Computed values

formula & space group & case & method & remark & result \\
\hline
KLaTi2O6 & C2/m, no. 12 & - & r2SCAN+D3(BJ)-ATM & doubtful & directionally averaged hole effective mass (harmonic mean) 1.466 mₑ \\
TiNbMo4 & F-43m, no. 216 & - & TPSS & - & calculated electronic band gap 0.00 eV \\
Fe2CoGe & P4/mmm, no. 123 & biaxially strained by +0.5% in the (100) plane & PET-OMat-S (machine-learned potential) & - & softest optical mode frequency at q = 0 (negative if unstable) 146.8 1/cm \\
BaMgAg2Al2 & P-3m1, no. 164 & - & r2SCAN+SOC & - & atomic volume 24.1 Å^3/atom \\
RbTaSBr4 & C2 & - & DFT (LDA) & - & formation energy per atom -1.42 eV/atom \\
Mg5PdAl & P4/mmm, no. 123 & using the Mg5PdIn cell parameters & DFT-HSE06 & - & calculated electronic band gap 0.00 eV \\
Ba3P2O2Se6 & P-3m1 & -0.75% biaxial strain in the (0001) plane & DFT-r2SCAN & - & atomic volume 27.8 Å^3/atom \\
CuIn3N2S2 & P-4m2 & - & rev-vdW-DF2 & without LO-TO splitting & ω_max(Γ) 490 1/cm \\